DFT results

HSE06 predicts that the (110) zircon-type hafnium silicate surface (9.3-Å-thick slab) has an E$_{vac}$ − E$_{VBM}$ of 9.1 eV. r²SCAN+SOC gives the (11$\bar{2}$0) InAlNSb surface in P3m1 (5.9-Å-thick slab) an E$_{vac}$ − E$_{VBM}$ of 4.9 eV.